Simulation summary

LAK ΔSCF on r²SCAN geometries gives an In atom (neighbours O at 2.08, 2.09, 2.21 and 2.31 Å; H at 1.80 Å; nearest metal Zn at 3.15 Å; 1.8 Å from the defect) at an O vacancy holding one H (charge +1; as H on metal; the missing O was bonded to 2 In and 2 Zn; nearest metals In at 2.2 Å, Zn at 2.3 Å, Zn at 3.2 Å, In at 3.3 Å and Ga at 3.5 Å) in InGaZnO4 in a low-density amorphous state at 5.24 g/cm³ (remark: not checked against measurements; a learned potential made the glass; includes a lasting rearrangement of the glass; without the cell's charged background, about 0.2 eV higher per unit of positive charge) a XPS chemical shift ΔE_b of the In 3d level relative to its mean in the defect-free film of 0.03 eV.